{"compound": "amorphous SiO2 with an areal OH density of 4.1 groups/nm²", "system": "reaction O-H* + Si2Cl6 → O-Si(SiCl3)Cl2* + HCl (first ligand exchange; SiCl3 = trichlorosilyl), 1.45 nm² simulation cell", "method": "transition-state theory on ωB97M-V//r2SCAN+rVV10 with a CCSD(T) cluster correction", "remark": "r2SCAN+rVV10 missed its lab check on barriers; one patch of a glass that a learned potential made", "log10 of the rate constant of crossing the barrier in s⁻¹ (from the adsorbed state, 300 °C)": 3.3, "log10 of the rate constant of crossing the barrier in s⁻¹ (from the adsorbed state, 400 °C)": 4.5}
{"compound": "H-covered Si(001)-2×1, with its top layer of Ge", "system": "reaction H* + H* → H2(g) (recombinative desorption) at the two atoms of one dimer (Ge-H and Ge-H), 2.36 nm² cell", "method": "transition-state theory on ωB97M-V//r2SCAN+rVV10 with a CCSD(T) cluster correction", "remark": "r2SCAN+rVV10 missed its lab check on barriers", "log10 of the rate constant of crossing the barrier in s⁻¹ (400 °C)": -4.9, "log10 of the rate constant of crossing the barrier in s⁻¹ (600 °C)": -0.6, "log10 of the rate constant of crossing the barrier in s⁻¹ (800 °C)": 2.1, "log10 of the rate constant of crossing the barrier in s⁻¹ (1000 °C)": 3.9}
{"compound": "Si(100)-(2×1) with H-Si-Si-H surface dimers", "system": "reaction Si-H* + HfI4 → Si-HfI3* + HI (ligand exchange on a hydrogen-ended surface), 1.18 nm² simulation cell", "method": "transition-state theory on r2SCAN+rVV10", "remark": "not checked against measurements", "log10 of the rate constant of crossing the barrier in s⁻¹ (from the adsorbed state, 300 °C)": -1.3, "log10 of the rate constant of crossing the barrier in s⁻¹ (from the adsorbed state, 400 °C)": 0.9}